formula; space group; theory; DFT-calculated bandgap E_g of the rutile-type polymorph [eV]
In₂Pd; Fm-3m, cubic; the relaxation of a second structure type (r²SCAN); 0.00